DFT results

When a Ga atom (bonded to 4 O at 1.83 to 1.85 Å) in low-density a-InGaZnO4 (ρ = 5.53 g/cm³) (sample 3, generated by quenching, no defect introduced) is calculated with r²SCAN with semicore states (remark: such values missed their lab check; a learned potential made the glass), the ⁷¹Ga quadrupole coupling constant (C_Q) is -8.8 MHz.